Computed values

Formula & System & Method & Remark & Result \\
\hline
β-Si3N4(0001) slab terminated by 6.0 NH2 and 6.0 NH per square nanometer of surface & surface N atom (bonded to 2 H, and to F of the adsorbate; donating an H bond to F, donating an H bond to N; 1.6 Å above the adsorbate-free surface's top heavy atom) beside reacted F2 (split into FH2N (with NH2 from the slab, with no bond to the surface) and F (on Si)), adsorption density 0.67 nm⁻² & r2SCAN on r2SCAN+rVV10 geometries & other products may be lower; less sure, as electrons probably drifted into a level that the hole pulls down & Bader charge of N (with the core hole, counting its charge) -0.65 e \\
amorphous SiO2 with 4.1 OH groups/nm² & N atom (in a molecule with no bond to the surface; bonded to H, C and N; donating an H bond to O) of intact adsorbed 1,2,4-triazole, adsorption density 0.69 nm⁻² & r2SCAN on r2SCAN+rVV10 geometries & one small patch, and a learned potential made the glass; the surface is metastable, as it has a lower form & Bader charge of N (ground state) -0.89 e; Bader charge of N (with the core hole, counting its charge) -0.95 e; adsorbate's gain of Bader electrons with the core hole (which overstates the charge transfer) 0.11 \\